- monoclinic strontium chromate(010) slab, terminated by a half layer of O, with O, SrCrO, O, O, SrCrO, O, 2 O and O beneath: r²SCAN isotropic part of the surface stress tensor (positive for tension) 0.9 N/m
- ordered Zr0.5Ti0.5O2 (P2/c), substitutional Fe on the Zr site: HSE (remark: further charges may be stable) E(4+/3+) - E_VBM 0.66 eV, E_CBM - E(4+/3+) 4.08 eV, E(3+/-) - E_VBM 0.93 eV, E_CBM - E(3+/-) 3.81 eV, E(-/2-) - E_VBM 3.01 eV, E_CBM - E(-/2-) 1.73 eV